DFT results

V_O–F complex near the a-SiO₂/a-InGaZnO₄ interface, model 2, 2.3 angstroms inside the InGaZnO₄ (amorphous) from interface 1 by HSE06 (remark: one site in one model; shallow levels aren't counted) => stable charge state across the a-InGaZnO₄ band gap 1 e
hydrogen interstitial near the heterointerface of an amorphous Al₂O₃ film on amorphous InGaZnO₄, d = 1.7 Å from interface 1 into a-InGaZnO₄, bonding: 1 O (q = +1), 1 Ga + 1 In (q = -1) by TASK (remark: one site in one model; shallow levels aren't counted) => stable charge state across the a-InGaZnO₄ band gap 1 e